Calculations on H interstitial in amorphous In-Hf-O (In:Hf = 5:1) (E_F = E_CBM, μ = ½E(H₂)) with r2SCAN (remark: a learned potential made the glass; not checked against measurements) yield a standard deviation over samples of the lowest formation energy among all sites, charge +1 of 0.15 eV and a s.d. across samples of the lowest-energy-site defect formation energy (charge state -1, hydride-only data for charge state -1) of 0.11 eV. Calculations on H interstitial in amorphous In-Sn-O (In:Sn = 5:1) (E_F = E_CBM, μ = ½E(H₂)) with HSE06 (relaxed in HSE06) (remark: a learned potential made the glass; not checked against measurements) yield a standard deviation over samples of the lowest formation energy among all sites, charge +1 of 0.07 eV and a s.d. across samples of the lowest-energy-site defect formation energy (charge state -1, hydride-only data for charge state -1) of 0.30 eV. Calculations on H_i in a-In-Si-Zn-O (In:Si:Zn = 3:1:2) (E_F = E_CBM, μ = ½E(H₂)) with HISS (remark: a learned potential made the glass; not checked against measurements) yield a standard deviation over samples of the lowest formation energy among all sites, charge +1 of 0.12 eV and a s.d. across samples of the lowest-energy-site defect formation energy (charge state -1, hydride-only data for charge state -1) of 0.26 eV.